Calculated properties

Calculations on the (11-20) facet of TiS [P-6m2, hexagonal] (6.4 Å thin film) with PBE yield a WF of 3.7 eV.
Calculations on the (010) facet of NbWMo [Fmm2, orthorhombic] (9.0 Å thin film) with PBEsol yield a mean NN distance of 2.699 Å, a z_max − z_min of the slab's atomic positions of 6.793 Å and a shortest interatomic distance of 2.668 Å.
Calculations on TiVC2 [R-3m, rhombohedral] with PET-OMat-S (machine-learned potential) yield a ΔEf of -0.7 eV per atom.
With r2SCAN, we obtain for the (010) facet of Pt2AgCu3 [Amm2, orthorhombic] (3.7 Å thin film) a WF of 4.6 eV.
With PBEsol, we obtain for a Si substitutional on Sb in a sheet of BiSbSeTe2 (1 in every 4 substituted) (remark: doubtful) a WF of 4.7 eV.
With BLYP+D3, we obtain for the (100) facet of ordered InSe0.5S0.5 [Pmn2_1, orthorhombic] (8.2 Å thin film) (remark: doubtful: it includes the strain energy of another functional's geometry) a γ_surf of 0.7 J/m².
With PBE, we obtain for the (110) facet of RuPtAuCu [Pmm2, orthorhombic] (9.0 Å thin film) a γ_surf of 1.4 J/m².
Calculations on the (001) facet of Fe [Fm-3m, cubic] (18.7 Å thin film) with PBE (remark: doubtful: it includes the strain energy of another functional's geometry) yield a γ_surf of 3.3 J/m². When Fe (bcc, Im-3m) is measured, the mean surface energy is 2.1 J/m².